Simulation summary

Dichlorobis(cyclopentadienyl)hafnium adsorbed on a full inhibitor layer of aniline (bound by aniline → C6H6N* + ½ H2; 1.9 per nm²), less one molecule per cell, on clean Ru(0001) (1.57 nm² cell) was studied in transition-state theory on rev-vdW-DF2//r²SCAN+rVV10 (remark: not checked against measurements; with estimated vibrations), where its Arrhenius activation energy of molecular desorption (250 °C) equals 1.35 eV, its log10 of the rate constant of molecular desorption in s⁻¹ (150 °C) equals 3.1, its log10 of the rate constant of molecular desorption in s⁻¹ (250 °C) equals 6.2 and its log10 of the rate constant of molecular desorption in s⁻¹ (350 °C) equals 8.2.
Within transition-state theory on rev-vdW-DF2//r²SCAN+rVV10, SiH3(NSi2H6) adsorbed on methylated amorphous SiO2 with 2.8 Si-CH3/nm² and 1.4 OH/nm² (model of SiOCH) (1.45 nm² cell) (remark: not checked against measurements; one patch of a glass that a learned potential made; the slab may have a lower form) is found to have a Arrhenius activation energy of molecular desorption (250 °C) of 0.42 eV, a log10 of the rate constant of molecular desorption in s⁻¹ (150 °C) of 11.6 and a log10 of the rate constant of molecular desorption in s⁻¹ (250 °C) of 12.6.
Within transition-state theory on optB88-vdW//r²SCAN+rVV10, MoCl5 adsorbed on a full inhibitor layer of aniline (bound by aniline → C6H6N* + ½ H2; 2.0 per nm²) on clean W(110) (1.48 nm² cell) (remark: not checked against measurements; with estimated vibrations) is found to have a Arrhenius activation energy of molecular desorption (400 °C) of 3.45 eV, a log10 of the rate constant of molecular desorption in s⁻¹ (250 °C) of -14.6, a log10 of the rate constant of molecular desorption in s⁻¹ (400 °C) of -7.2 and a log10 of the rate constant of molecular desorption in s⁻¹ (550 °C) of -2.5.
H2 adsorbed on a full inhibitor layer of acetic acid (bound by AcOH + NH2* → C2H3O2* + NH3; 4.3 per nm²) on amorphous Si3N4 with 4.3×10¹⁴ cm⁻² NH2 and 4.3×10¹⁴ cm⁻² NH (1.16 nm² cell) was studied in transition-state theory on r²SCAN+rVV10 (remark: this method missed its lab check on layers' densities and losses; one patch of a glass that a learned potential made; the slab has a lower form), where its Arrhenius activation energy of molecular desorption (250 °C) equals 0.00 eV, its log10 of the prefactor of molecular desorption in s⁻¹ (250 °C) equals 12.6, its log10 of the rate constant of molecular desorption in s⁻¹ (150 °C) equals 12.6, its log10 of the rate constant of molecular desorption in s⁻¹ (250 °C) equals 12.6, its log10 of the rate constant of molecular desorption in s⁻¹ (350 °C) equals 12.6 and its log10 of the rate constant of molecular desorption in s⁻¹ (450 °C) equals 12.6.